compound; space group; method; remark; ΔEf [eV atom⁻¹]
CuSiF6; P-31c; DFT-r2SCAN; -; -2.75
MoCr4Zn; F-43m; optPBE-vdW; -; 0.11
TiRu2Ni; P4/mmm; WC; doubtful: it includes the strain energy of another functional's geometry; -0.30
HgCd3S3Te; P3m1; DFT (LDA); doubtful: it includes the strain energy of another functional's geometry; -0.44
NiAuAgIn; F-43m; DFT-PBEsol; -; -0.04
Fe2Co7; P-31m; DFT-PBEsol; -; 0.04
BaMoSe3; P63/mmc; DFT (LDA); doubtful: it includes the strain energy of another functional's geometry; -1.00
Sc3Sn; Pm-3m; DFT-r2SCAN; -; -0.45
VMo8; I4/mmm; PET-OMat-S (machine-learned potential); -; -0.05
Ni2Se3; R-3; DFT-HSE06; doubtful: it includes the strain energy of another functional's geometry; -0.29
TiNb3CN3; P3m1; MACE-MPA-0 (machine-learned potential); -; -1.01
BaAuAl; Pnma; DFT-PBEsol; -; -0.54
Cu2HgSiSeTe3; Cm; DFT-r2SCAN; -; -0.19
Zn4SnTe4Se; Cm; DFT-r2SCAN; -; -0.47
BiFeO3; R3c; DFT-HSE06; "not the ground state; doubtful: it includes the strain energy of another functional's geometry"; -1.34
Cs3K3P2; R-3m; DFT-r2SCAN; -; -0.14
CrMnAs; P4/nmm; PET-OMat-S (machine-learned potential); -; -0.10
Ga2Ge3S3Te3; R3m; MACE-MPA-0 (machine-learned potential); doubtful: it includes the strain energy of another functional's geometry; -0.20
InB6N4P3; Imm2; DFT-r2SCAN; -; -0.27
Pb3Hg3S4Te2; P3m1; PBEsol+D3(BJ); doubtful: it includes the strain energy of another functional's geometry; -0.20
HfGe; P63/mmc; MACE-MPA-0 (machine-learned potential); doubtful: it relaxed to a cell whose proportions differ from the given one's by over 8%; -0.50
ordered Hf0.5Zr0.5SnAs; I-4m2; DFT-r2SCAN; -; -0.56
Hf2Ti3Fe; R-3m; optPBE-vdW; doubtful: it includes the strain energy of another functional's geometry; -0.13
Ba4Ga3Ge; Pmm2; DFT (LDA); doubtful: it includes the strain energy of another functional's geometry; -0.43